Computed values

r²SCAN+rVV10//rev-vdW-DF2 gives Al(CH2CHCH2)(CH3)2 adsorbed on Al/Co-terminated CoAl(110) (remark: the same calculation in rev-vdW-DF2 missed its lab check on binding energies; a bond is so stretched that an adsorbate may be little more than its pieces; some starts fell apart, so it may be short-lived; the slab's lower magnetic state isn't used) a harmonic-oscillator adsorption free energy at 10 Pa, 200 °C of -1.56 eV, a harmonic-oscillator adsorption free energy at 10 Pa, 300 °C of -1.27 eV and a harmonic-oscillator adsorption free energy at 10 Pa, 400 °C of -0.99 eV.
optB88-vdW//rev-vdW-DF2 predicts that Al(CH3CH(CH2)CH3)F2 adsorbed on Al/Ir-terminated IrAl(110) (remark: the same calculation in rev-vdW-DF2 missed its lab check on binding energies) has a harmonic-oscillator adsorption free energy at 10 Pa, 200 °C of -0.92 eV, a harmonic-oscillator adsorption free energy at 10 Pa, 300 °C of -0.63 eV and a harmonic-oscillator adsorption free energy at 10 Pa, 400 °C of -0.34 eV.
r²SCAN+rVV10//rev-vdW-DF2 gives H2O adsorbed on Si-terminated hexagonal MoSi2(10-11) (remark: the same calculation in rev-vdW-DF2 missed its lab check on binding energies) a harmonic-oscillator adsorption free energy at 10 Pa, 200 °C of 0.60 eV, a harmonic-oscillator adsorption free energy at 10 Pa, 300 °C of 0.82 eV and a harmonic-oscillator adsorption free energy at 10 Pa, 400 °C of 1.04 eV.
rev-vdW-DF2 gives a SiH₂Br₂ surface species on C54-TiSi₂(131) with Si and Ti in the outermost layer (axis lengths a < b < c) (remark: this method missed its lab check on binding energies; an adsorbate has partly split; some starts fell apart, so it may be short-lived) a harmonic-oscillator adsorption free energy at 10 Pa, 200 °C of -0.72 eV, a harmonic-oscillator adsorption free energy at 10 Pa, 300 °C of -0.47 eV and a harmonic-oscillator adsorption free energy at 10 Pa, 400 °C of -0.21 eV.
optB88-vdW//rev-vdW-DF2 predicts that Zn_ad on W(110) (remark: the same calculation in rev-vdW-DF2 missed its lab check on binding energies) has a harmonic-oscillator adsorption free energy at 10 Pa, 200 °C of -0.49 eV, a harmonic-oscillator adsorption free energy at 10 Pa, 300 °C of -0.29 eV and a harmonic-oscillator adsorption free energy at 10 Pa, 400 °C of -0.10 eV.
optB88-vdW//rev-vdW-DF2 predicts that C2H6 adsorbed on Co/Si-terminated CoSi2(110) (remark: the same calculation in rev-vdW-DF2 missed its lab check on binding energies) has a harmonic-oscillator adsorption free energy at 10 Pa, 200 °C of 0.65 eV, a harmonic-oscillator adsorption free energy at 10 Pa, 300 °C of 0.84 eV and a harmonic-oscillator adsorption free energy at 10 Pa, 400 °C of 1.03 eV.
rev-vdW-DF2 gives SiH₂Cl₂ adsorbed on the Cu (111) facet (remark: this method missed its lab check on binding energies) a harmonic-oscillator adsorption free energy at 10 Pa, 200 °C of 0.73 eV, a harmonic-oscillator adsorption free energy at 10 Pa, 300 °C of 0.98 eV and a harmonic-oscillator adsorption free energy at 10 Pa, 400 °C of 1.23 eV.
rev-vdW-DF2 gives H₂O on the Si-terminated (110) surface of Mo₅Si₃ (remark: this method missed its lab check on binding energies) a harmonic-oscillator adsorption free energy at 10 Pa, 200 °C of 0.64 eV, a harmonic-oscillator adsorption free energy at 10 Pa, 300 °C of 0.85 eV and a harmonic-oscillator adsorption free energy at 10 Pa, 400 °C of 1.07 eV.
optB88-vdW//rev-vdW-DF2 predicts that surface-bound CH₂CHCHCH₂ on aluminum-terminated θ-CuAl₂(001) (remark: the same calculation in rev-vdW-DF2 missed its lab check on binding energies) has a harmonic-oscillator adsorption free energy at 10 Pa, 200 °C of -0.51 eV, a harmonic-oscillator adsorption free energy at 10 Pa, 300 °C of -0.21 eV and a harmonic-oscillator adsorption free energy at 10 Pa, 400 °C of 0.08 eV.
RPBE//rev-vdW-DF2 predicts that atomic I adsorbed on Ru/Si-terminated CsCl-type RuSi(110) (remark: the same calculation in rev-vdW-DF2 missed its lab check on binding energies) has a harmonic-oscillator adsorption free energy at 10 Pa, 200 °C of -1.13 eV, a harmonic-oscillator adsorption free energy at 10 Pa, 300 °C of -0.93 eV and a harmonic-oscillator adsorption free energy at 10 Pa, 400 °C of -0.72 eV.
rev-vdW-DF2 predicts that W(C₆H₆)₂ adsorbed on the Si-terminated (112) surface of tetragonal WSi₂ (remark: this method missed its lab check on binding energies) has a harmonic-oscillator adsorption free energy at 10 Pa, 200 °C of 0.11 eV, a harmonic-oscillator adsorption free energy at 10 Pa, 300 °C of 0.38 eV and a harmonic-oscillator adsorption free energy at 10 Pa, 400 °C of 0.64 eV.
optB88-vdW//rev-vdW-DF2 gives Ru(C6H6)(tmm) adsorbed on Ru(0001) (tmm: trimethylenemethane) (remark: the same calculation in rev-vdW-DF2 missed its lab check on binding energies) a harmonic-oscillator adsorption free energy at 10 Pa, 200 °C of -0.42 eV, a harmonic-oscillator adsorption free energy at 10 Pa, 300 °C of -0.17 eV and a harmonic-oscillator adsorption free energy at 10 Pa, 400 °C of 0.08 eV.
r²SCAN+rVV10//rev-vdW-DF2 gives C₂H₄ adsorbate on Ni-terminated δ-Ni₂Si(100) (lattice axes b < a < c) (remark: the same calculation in rev-vdW-DF2 missed its lab check on binding energies) a harmonic-oscillator adsorption free energy at 10 Pa, 200 °C of -0.35 eV, a harmonic-oscillator adsorption free energy at 10 Pa, 300 °C of -0.12 eV and a harmonic-oscillator adsorption free energy at 10 Pa, 400 °C of 0.11 eV.
r²SCAN+rVV10//rev-vdW-DF2 predicts that SiH₂(CH₃)₂ adsorbed on the Co (0001) facet (remark: the same calculation in rev-vdW-DF2 missed its lab check on binding energies; some starts fell apart, so it may be short-lived) has a harmonic-oscillator adsorption free energy at 10 Pa, 200 °C of 0.71 eV, a harmonic-oscillator adsorption free energy at 10 Pa, 300 °C of 0.92 eV and a harmonic-oscillator adsorption free energy at 10 Pa, 400 °C of 1.13 eV.
r²SCAN+rVV10//rev-vdW-DF2 gives adsorbed CH₃CHCH₂ on Al/Ni-terminated NiAl(110) (remark: the same calculation in rev-vdW-DF2 missed its lab check on binding energies) a harmonic-oscillator adsorption free energy at 10 Pa, 200 °C of 0.71 eV, a harmonic-oscillator adsorption free energy at 10 Pa, 300 °C of 0.96 eV and a harmonic-oscillator adsorption free energy at 10 Pa, 400 °C of 1.21 eV.
optB88-vdW//rev-vdW-DF2 predicts that Si₂H₆ on the Si-terminated (10-12) surface of NbSi₂ (remark: the same calculation in rev-vdW-DF2 missed its lab check on binding energies; some starts fell apart, so it may be short-lived) has a harmonic-oscillator adsorption free energy at 10 Pa, 200 °C of 0.38 eV, a harmonic-oscillator adsorption free energy at 10 Pa, 300 °C of 0.63 eV and a harmonic-oscillator adsorption free energy at 10 Pa, 400 °C of 0.88 eV.